Crystal & Symmetry & Functional & Result \\
\hline
rhombohedral Zn₄FeSe₅ & No. 160 & r2SCAN & m* of holes parallel to the (001) plane 3.6 m_e \\
triclinic C₁₇H₁₂F₄O & No. 2 & r2SCAN+rVV10 & calculated energy band gap 2.81 eV \\
rhombohedral Mn₃VCl₈ & No. 166 & r2SCAN+U+rVV10 & magnitude of the V quadrupole coupling constant 0.0073 MHz; frequency of the uppermost V NQR line 0.0016 MHz \\
C6H6N4O3Pb & P-1 & r2SCAN+rVV10 & stiffness coefficient c44 16.2 GPa; stiffness coefficient c55 10.2 GPa; stiffness coefficient c66 10.3 GPa; stiffness coefficient c14 -3.4 GPa; stiffness coefficient c15 1.9 GPa; stiffness coefficient c16 2.7 GPa \\